First-principles data

With DFT (r2SCAN), we obtain for tetragonal Rh2IrSc [P4/mmm] a formation energy per atom of -0.7 eV/atom.
Calculations on orthorhombic Al6W2Ta3 [Cmmm] with DFT-PBEsol yield a formation energy per atom of -0.1 eV/atom.
Calculations on Cd2Ti2SnO8 [C2/m] with r2SCAN+rVV10 yield a formation energy per atom of -2.4 eV/atom.
With WC, we obtain for cubic SnCuAgY [F-43m] a formation energy per atom of -0.4 eV/atom.